[PET-MAD-S 1.6 (machine-learned potential)] Au₂In₂B (space group Immm): formation energy from the elements = 0.32 eV atom⁻¹
[PET-OMat-S (machine-learned potential)] Zr3In (space group P63/mmc): formation energy from the elements = -0.22 eV atom⁻¹
[PBEsol+D3] CaAuO2 (space group C2/m): formation energy from the elements = -1.75 eV atom⁻¹
[DFT-r2SCAN] IrAgSn4 (space group P4/mmm): formation energy from the elements = -0.06 eV atom⁻¹
[DFT (LDA)] Ca3MgO (space group Pm-3m): formation energy from the elements = -1.32 eV atom⁻¹
[DFT-PBEsol] SrCF (space group C2/m): formation energy from the elements = -1.93 eV atom⁻¹
[DFT-PBEsol] B1 scandium monoselenide: formation energy from the elements = -1.68 eV atom⁻¹
[DFT-HSE06] Ag₂ZnSiS₂Te₂ (space group Fmm2): formation energy from the elements = -0.38 eV atom⁻¹
[DFT-r2SCAN] Li4SrP2 (space group R-3m): formation energy from the elements = -0.98 eV atom⁻¹
[vdW-DF] SrSnTe₂ (space group Cm): formation energy from the elements = -1.15 eV atom⁻¹
[rSCAN] YAgZn (space group P6̄m2) (remark: doubtful: it includes the strain energy of another functional's geometry): formation energy from the elements = -0.36 eV atom⁻¹
[MACE-MPA-0 (machine-learned potential)] TiRuCu₂ (space group P4/mmm): formation energy from the elements = -0.21 eV atom⁻¹
[DFT-HSE06] TaFeCoPb (space group F4̄3m): formation energy from the elements = 0.29 eV atom⁻¹
[RPA@r²SCAN] half-Heusler ScPtSb: formation energy from the elements = -1.24 eV atom⁻¹
[DFT (LDA)] W₂TiS₅Te (space group Cm) (remark: doubtful: it includes the strain energy of another functional's geometry): formation energy from the elements = -0.94 eV atom⁻¹
[r²SCAN+D3(BJ)] ordered Sn₂Se₀.₅S₂.₅ (space group Pm): formation energy from the elements = -0.50 eV atom⁻¹
[DFT-PBEsol] zinc zirconate (ZnZrO₃) (space group R3c): formation energy from the elements = -2.60 eV atom⁻¹
[DFT-PBEsol] Y6Al2C (space group Fm-3m): formation energy from the elements = -0.35 eV atom⁻¹
[rVV10] Ge₂NiH₆ (space group P3̄m1): formation energy from the elements = 0.44 eV atom⁻¹
[DFT (LDA)] KSrI₃ (space group Cmcm) (remark: doubtful: it includes the strain energy of another functional's geometry): formation energy from the elements = -1.91 eV atom⁻¹
[DFT-PBEsol] MgHgO2 (space group R-3m): formation energy from the elements = -1.60 eV atom⁻¹
[r²SCAN+rVV10] NaAg₃ZrS₄ (space group P4̄3m): formation energy from the elements = -0.90 eV atom⁻¹
[DFT-r2SCAN] BaY (space group P63/mmc): formation energy from the elements = 0.32 eV atom⁻¹
[DFT (LDA)] Pt₅SiAs (space group P4/mmm): formation energy from the elements = -0.25 eV atom⁻¹
[r²SCAN+D4] In₃AsS₃ (space group Cm): formation energy from the elements = -0.65 eV atom⁻¹
[DFT (LDA)] Ru2InSn (space group P4/mmm): formation energy from the elements = -0.05 eV atom⁻¹
[r²SCAN+D3(BJ)] ScInS₃ (space group P2₁/m): formation energy from the elements = -1.50 eV atom⁻¹
[DFT-HSE06] Mo₅RuAgAl (space group Pmm2): formation energy from the elements = 0.12 eV atom⁻¹
[DFT-HSE06] WRhAl (space group P3₁12): formation energy from the elements = -0.31 eV atom⁻¹
[rev-vdW-DF2] Pb₃ZnSe₂Te₂ (space group R3m) (remark: doubtful: it includes the strain energy of another functional's geometry): formation energy from the elements = -0.44 eV atom⁻¹
[HSE06+D3(BJ)] TaW₃Se₇Te (space group P3m1): formation energy from the elements = -0.63 eV atom⁻¹
[r²SCAN+SOC] ordered GeSe₀.₅Te₀.₅ (space group R3̄m) (remark: doubtful: it includes the strain energy of another functional's geometry): formation energy from the elements = -0.05 eV atom⁻¹